Calculations on Ca1 Cu1 O2 [Cmcm, No. 63] (T = 600 K) with DFT (r2SCAN) yield a wavenumber below which vibrational modes carry 50% of the heat current of 89 cm^-1 and a wavenumber below which vibrational modes carry 90% of the heat current of 283 cm^-1. Calculations on Bi1 Ga1 Se5 Sr2 [Cmc2_1, No. 36] (T = 600 K) with r2SCAN+rVV10 yield a wavenumber below which vibrational modes carry 50% of the heat current of 33 cm^-1 and a wavenumber below which vibrational modes carry 90% of the heat current of 111 cm^-1. With DFT (r2SCAN), we obtain for Al2 Ga1 N3 [Cc, No. 9] (T = 600 K) a wavenumber below which vibrational modes carry 50% of the heat current of 107 cm^-1 and a wavenumber below which vibrational modes carry 90% of the heat current of 277 cm^-1. With r2SCAN+rVV10, we obtain for Cs1 S2 Tb1 [R-3m, No. 166] (T = 300 K) a wavenumber below which vibrational modes carry 50% of the heat current of 50 cm^-1 and a wavenumber below which vibrational modes carry 90% of the heat current of 108 cm^-1. Calculations on B4 C1 [Cm, No. 8] (T = 600 K) with DFT (r2SCAN) yield a wavenumber below which vibrational modes carry 50% of the heat current of 186 cm^-1 and a wavenumber below which vibrational modes carry 90% of the heat current of 387 cm^-1. With DFT (r2SCAN), we obtain for Cu1 Li2 O8 W2 [P-1, No. 2] (T = 300 K) a wavenumber below which vibrational modes carry 50% of the heat current of 57 cm^-1 and a wavenumber below which vibrational modes carry 90% of the heat current of 237 cm^-1. Calculations on Bi1 O6 Sc1 Te1 [P-31c, No. 163] (T = 600 K) with DFT (r2SCAN) yield a wavenumber below which vibrational modes carry 50% of the heat current of 59 cm^-1 and a wavenumber below which vibrational modes carry 90% of the heat current of 419 cm^-1. With r2SCAN+rVV10, we obtain for Sn3GeTe4 [R3m] (at 300 K) a wavenumber below which vibrational modes carry 50% of the heat current of 51 cm^-1 and a wavenumber below which vibrational modes carry 90% of the heat current of 101 cm^-1. With DFT (r2SCAN), we obtain for triclinic WO3 (T = 600 K) a wavenumber below which vibrational modes carry 50% of the heat current of 85 cm^-1 and a wavenumber below which vibrational modes carry 90% of the heat current of 370 cm^-1. With DFT (r2SCAN), we obtain for B4 Bi1 Ga3 O12 [R32, No. 155] (T = 600 K) a wavenumber below which vibrational modes carry 50% of the heat current of 75 cm^-1 and a wavenumber below which vibrational modes carry 90% of the heat current of 257 cm^-1. Calculations on Sr(VO)2(PO4)2 [Fdd2] (at 600 K) with r2SCAN+U yield a wavenumber below which vibrational modes carry 50% of the heat current of 69 cm^-1 and a wavenumber below which vibrational modes carry 90% of the heat current of 488 cm^-1. With DFT (r2SCAN), we obtain for Nb2 Pd3 Se8 [Pbam, No. 55] (T = 300 K) a wavenumber below which vibrational modes carry 50% of the heat current of 39 cm^-1 and a wavenumber below which vibrational modes carry 90% of the heat current of 93 cm^-1. With DFT (r2SCAN), we obtain for Ag1 As3 Cu4 O12 [C2/c, No. 15] (T = 300 K) a wavenumber below which vibrational modes carry 50% of the heat current of 40 cm^-1 and a wavenumber below which vibrational modes carry 90% of the heat current of 218 cm^-1. Calculations on Cs3 Mn1 O3 [P-1, No. 2] (T = 300 K) with r2SCAN+U yield a wavenumber below which vibrational modes carry 50% of the heat current of 33 cm^-1 and a wavenumber below which vibrational modes carry 90% of the heat current of 317 cm^-1. With DFT (r2SCAN), we obtain for Ho2 O5 Si1 [P2_1/c, No. 14] (T = 300 K) a wavenumber below which vibrational modes carry 50% of the heat current of 56 cm^-1 and a wavenumber below which vibrational modes carry 90% of the heat current of 210 cm^-1. With r2SCAN+rVV10, we obtain for In1 Si1 Te3 [C2/m, No. 12] (T = 300 K) a wavenumber below which vibrational modes carry 50% of the heat current of 26 cm^-1 and a wavenumber below which vibrational modes carry 90% of the heat current of 58 cm^-1. Calculations on Be2 Cr1 [P6_3/mmc, No. 194] (T = 300 K) with DFT (r2SCAN) yield a wavenumber below which vibrational modes carry 50% of the heat current of 132 cm^-1 and a wavenumber below which vibrational modes carry 90% of the heat current of 222 cm^-1. With r2SCAN+U, we obtain for Co2 O5 P1 [C2/c, No. 15] (T = 300 K) a wavenumber below which vibrational modes carry 50% of the heat current of 85 cm^-1 and a wavenumber below which vibrational modes carry 90% of the heat current of 224 cm^-1. With DFT (r2SCAN), we obtain for Ca1 Rh2 Y1 Zn1 [Imm2, No. 44] (T = 300 K) a wavenumber below which vibrational modes carry 50% of the heat current of 56 cm^-1 and a wavenumber below which vibrational modes carry 90% of the heat current of 114 cm^-1. Calculations on Ca3Te2Se [Immm] (at 600 K) with r2SCAN+rVV10 yield a wavenumber below which vibrational modes carry 50% of the heat current of 48 cm^-1 and a wavenumber below which vibrational modes carry 90% of the heat current of 94 cm^-1. Calculations on Au1 Ge1 P3 Si1 [Cm, No. 8] (T = 300 K) with DFT (r2SCAN) yield a wavenumber below which vibrational modes carry 50% of the heat current of 34 cm^-1 and a wavenumber below which vibrational modes carry 90% of the heat current of 148 cm^-1. Calculations on O6 Ta2 Zn1 [P321, No. 150] (T = 600 K) with DFT (r2SCAN) yield a wavenumber below which vibrational modes carry 50% of the heat current of 53 cm^-1 and a wavenumber below which vibrational modes carry 90% of the heat current of 186 cm^-1. Calculations on CaAlO(BO3) [Ccc2] (at 600 K) with DFT (r2SCAN) yield a wavenumber below which vibrational modes carry 50% of the heat current of 66 cm^-1 and a wavenumber below which vibrational modes carry 90% of the heat current of 537 cm^-1. With DFT (r2SCAN), we obtain for Fe1 Ni1 Sb2 Ti2 [R3m, No. 160] (T = 300 K) a wavenumber below which vibrational modes carry 50% of the heat current of 73 cm^-1 and a wavenumber below which vibrational modes carry 90% of the heat current of 137 cm^-1.